We ran DFT (PBE) on Mg3MnAl9Si5 (P-62m) and found that its formation energy from the elements is -0.09 eV/atom.
When rhombohedral SnMgN₂ (R3m) (external pressure of 10 GPa) is calculated with WC, the volume is 13.2 Å³/atom.
We ran PET-MAD-S 1.6 (machine-learned potential) on Zn7S4Se3 (R3m) (R3m order with 29% unlike pairs) and found that its C44 is 28.25 GPa, its Poisson's ratio (Voigt–Reuss–Hill average) is 0.296, its speed of sound (longitudinal, polycrystalline) is 4.888 km/s, its vt (polycrystal) is 2.632 km/s and its ΘD (elastic) is 317.6 K.
When hexagonal MnB₂ (P6/mmm) (ε_biax = -1.2% in the (11-20) plane) is calculated with MACE-MPA-0 (machine-learned potential) (remark: not the ground state), the minimum optical phonon frequency ω_min at the Γ point (imaginary modes negative) is 386.5 cm^-1.
When 1T-SnSSe is calculated with rev-vdW-DF2, the C33 is 28.60 GPa, the C44 is 9.91 GPa and the Poisson's ratio (Voigt–Reuss–Hill average) is 0.252.
We ran DFT (PBE) on B20 RuSi (external pressure of 6 GPa) and found that its minimum optical phonon frequency ω_min at the Γ point (imaginary modes negative) is 162.4 cm^-1.
We ran PET-OMat-S (machine-learned potential) on SiGe (P63mc) (-4.5% biaxial strain in the (0001) plane, other dimensions held) and found that its strain energy Es is 57.06 meV per atom and its average in-plane stress (tensile positive) is -10.17 GPa.
When tetragonal SnGeSe₄ (I-4) is calculated with DFT (PBE), the conduction-band effective mass is 0.28 m₀.
When MgCdTe2 (I-42d) (+2% uniaxial strain along [001]) is calculated with PBE0, the calculated direct band gap is 2.992 eV.
We ran r2SCAN meta-GGA on trigonal AlBaGeH (P3m1) (uniaxial [0001] strain of -2.25%, laterally clamped) and found that its strain energy Es is 2.851 meV per atom and its stress along the uniaxial loading direction (positive for tension) is -1.670 GPa.
We ran DFT (PBEsol) on monoclinic GeSi₂ (C2/m) (ε_biax = -1.5% in the (001) plane) (remark: doubtful: the gap is so narrow that the bands may be inverted) and found that its conduction-band effective mass is 0.26 m₀.
We ran AM05 on B2 ZnTi (Pm-3m) and found that its formation energy from the elements is -0.21 eV/atom.
We ran PET-OMat-S (machine-learned potential) on monoclinic CaBaSb₄ (Pm) and found that its formation energy from the elements is -0.65 eV/atom.
We ran DFT (PBEsol) on GeTi3C3Sn (Pmmm) and found that its calculated band gap is 0.00 eV.
When SnGe2SiO8 (Cmmm) is calculated with DFT (PBEsol), the direction-averaged hole mass mh (harmonic mean) is 1.380 m₀, the shear modulus (VRH average) is 130.2 GPa, the VRH Young's modulus is 328.5 GPa, the Poisson's ratio (Voigt–Reuss–Hill average) is 0.261 and the speed of sound (longitudinal, polycrystalline) is 8.189 km/s.
When monoclinic VTiO₄ (P2₁/c) is calculated with DFT-LDA, the density of states N(E) averaged over approximately EF ± 0.4 eV is 0.437 states/eV per atom, the DOS spin polarization near EF is 86.41 % and the largest local spin magnetic moment μ_spin is 1.035 Bohr magnetons.
When trigonal BaSi₂ (P-3m1) is calculated with PBE+D3(BJ) (remark: doubtful: it includes the strain energy of another functional's geometry), the relative energy E_rel (reference: Pnma structure) is -26.45 meV per atom.
We ran PET-OMat-S (machine-learned potential) on monoclinic TaNb₂TiC₄ (P2/m) (remark: without LO-TO splitting) and found that its top zone-centre optical mode is 691 cm^-1.
We ran DFT-LDA on tetragonal NiCoFe₂ (P4/mmm) (under uniaxial strain of -0.5% in the [001] direction) and found that its unit-cell parameter a is 2.854 angstrom, its c lattice constant is 5.186 angstrom, its ρ is 9.012 g/cc, its mean nearest-neighbor separation is 2.398 angstrom, its min. Fe–1NN distance is 2.398 angstrom and its d_max from Fe to its first coordination shell is 2.854 angstrom.
When trigonal ReMoS₃Se (P3m1) is calculated with DFT-LDA (remark: doubtful: it includes the strain energy of another functional's geometry), the formation energy from the elements is -0.67 eV/atom.
When Ta3Mn3Sn2 (P-6m2) is calculated with DFT (PBE), the volume is 16.8 Å³/atom.
We ran PET-MAD-S 1.6 (machine-learned potential) on FeB-type PtY (uniaxial [001] strain of +2.4%, laterally clamped) and found that its strain energy Es is 5.395 meV per atom and its stress along the uniaxial loading direction (positive for tension) is 3.128 GPa.
We ran DFT-LDA on CdSiSb2 (P3m1) (on the lattice of CdSiBi2) and found that its density of states N(E) averaged over approximately EF ± 0.2 eV is 0.452 states/eV per atom and its mean Fermi velocity ⟨vF⟩ is 3.728 10⁵ m/s.
We ran MACE-MPA-0 (machine-learned potential) on monoclinic CdNiPt₂ (C2/m) (ε_biax = +1% in the (010) plane) and found that its strain energy Es is 2.390 meV per atom and its average in-plane stress (tensile positive) is 2.480 GPa.
We ran optB86b-vdW on HfNiSi (F-43m) (+2.25% uniaxial strain along [001]) and found that its strain energy Es is 5.318 meV per atom and its stress along the uniaxial loading direction (positive for tension) is 4.746 GPa.
We ran DFT (PBE) on trigonal Al₃GaAs₂Sb₂ (P3m1) and found that its volume is 26.9 Å³/atom.
When wurtzite CuI (P6₃mc) (uniaxial [0001] strain of +1.6%, laterally clamped) is calculated with DFT (PBE) (remark: doubtful), the average electronic part of the relative permittivity is 6.163 and the mean long-wavelength refractive index is 2.483. As measured, unstrained CuI (F-43m) has a refractive index of 2.378 (at 532 nm). As measured, unstrained CuI (zincblende, F-43m) has an electronic permittivity of 5.5.
When rhombohedral NbScCS (R3m) is calculated with DFT (PBEsol), the volume is 13.9 Å³/atom.
When tetragonal TaNb (P4/mmm) (using the HfTa cell parameters) is calculated with DFT (PBE), the calculated band gap is 0.00 eV.
We ran DFT (PBE) on Ba2BiTaO6 (Pmm2) and found that its volume is 18.3 Å³/atom.
When rhombohedral C₃Si₂ (R3m) ((0001) in-plane biaxial strain of +1.5%, no out-of-plane cell relaxation) is calculated with r2SCAN meta-GGA, the direction-averaged hole mass mh (harmonic mean) is 0.591 m₀.
We ran DFT-LDA on orthorhombic MoAsI (Pnma) (external pressure of 2 GPa) and found that its density of states N(E) averaged over approximately EF ± 0.4 eV is 0.572 states/eV per atom.